Calculated properties

| crystal | symmetry | theory | ΔE_mix vs. Fm-3m K2PdH6 and Fm-3m Cs2PdH6 [meV atom⁻¹] |
|---|---|---|---|
| CsKPdH6 | F-43m | SCAN+rVV10 | 22.31 |